FeTiO3 [Immm, orthorhombic] by r2SCAN+U => density 4.87 g/cm³, energy above competing phases 118 meV/atom [measured: FeTiO3 (R-3): density 4.75 g/cm³ (298 K)]
elpasolite Cs2KVF6 by r2SCAN => density 4.23 g/cm³, energy above competing phases -45 meV/atom, cohesive energy 4.44 eV/atom [measured: density 4.2 g/cm³ (elpasolite, powder)]
ScNpF8 [P422] by r2SCAN => density 6.15 g/cm³, energy above competing phases 87 meV/atom, cohesive energy 5.31 eV/atom
y-Y2Si2O7 by r2SCAN => density 4.06 g/cm³, energy above competing phases 6 meV/atom, cohesive energy 6.91 eV/atom [measured: Y2Si2O7 (keiviite, monoclinic, thortveitite group, C2/m): density 4.05 g/cm³]
Na3Mn2OsO6 [C2/m, monoclinic] by r2SCAN+U => density 5.67 g/cm³, energy above competing phases 47 meV/atom
La2Re2O7 [Fd-3m, cubic] by r2SCAN => density 8.55 g/cm³, energy above competing phases 117 meV/atom, cohesive energy 6.46 eV/atom
LaOsTcO6 [P312, trigonal] by r2SCAN => density 7.05 g/cm³, cohesive energy 6.01 eV/atom
BaCo2O3 [Cmc21] by r2SCAN+U+rVV10 => density 5.68 g/cm³, energy above competing phases 30 meV/atom
IrReO6 [R-3, rhombohedral] by r2SCAN => density 8.19 g/cm³, energy above competing phases 96 meV/atom, cohesive energy 5.15 eV/atom, states at Fermi level 0.19 per eV per atom
KCu2Se2 [I4/mmm, tetragonal] by rev-vdW-DF2 => density 5.07 g/cm³, energy above competing phases -32 meV/atom, states at Fermi level 0.55 per eV per atom
full-Heusler TiMnRh2 by r2SCAN => density 8.94 g/cm³, cohesive energy 5.46 eV/atom, states at Fermi level 0.29 per eV per atom
GdRh3Si2 [P6/mmm, hexagonal] by PBE => density 8.88 g/cm³, energy above competing phases 41 meV/atom, cohesive energy 6.02 eV/atom, states at Fermi level 0.26 per eV per atom